DFT results

Formula & System & Functional & Remark & Energy of the reaction's starting structure, taking the isolated uncharged passivated site plus HF in vacuum as zero [eV] & E(TS) w.r.t. isolated passivated site (q = 0) + gas-phase HF [eV] & Asymptotic reaction energy (separated reactants to separated products) [eV] \\
\hline
Ge dangling bond with two Ge and one Si back-bond near the SiO2/Si0.25Ge0.75(001) interface, the Si0.25Ge0.75 relaxed & 0.5 Å into the Si0.25Ge0.75 from interface 2, total charge 0, reaction: Ge-H + HF → Ge-F + H2 & r2SCAN+rVV10 & one path at one site in one model; not checked against measurements & -0.33 & 1.25 & -0.38 \\